Simulation summary

Formula  Space group  Functional  Stabilisation energy of the lowest-energy order found (collinear or non-collinear) with respect to the candidate's own magnetic order [meV per magnetic atom]  non-collinear energy gain ΔE at fixed cell and atomic positions [meV per magnetic atom]  Energy gain of noncollinear order over the lowest collinear state [meV per magnetic atom]  E(lowest coplanar or collinear) − E(noncoplanar) [meV per magnetic atom]  Stabilisation of the most favourable collinear or non-collinear magnetic structure with respect to FM [meV per magnetic atom]  net magnetization after relaxing the spin orientations [T]
RuYO₃  Pnma, #62  r2SCAN  0.0  0.0  0.0  0.0  9  0.00